## SnAg4Se4 (space group Cmcm, orthorhombic)
r2SCAN+rVV10 results
atomic volume: 25.1 Å³ per atom

## Zn9Cu2Th (space group I41/amd, tetragonal)
DFT-r2SCAN results
atomic volume: 15.0 Å³ per atom

## NiSc6Sb2 (space group P-62m, hexagonal)
DFT-r2SCAN results
atomic volume: 22.0 Å³ per atom

## Mg2NbN3 (space group P21/c)
DFT-r2SCAN results
atomic volume: 10.5 Å³ per atom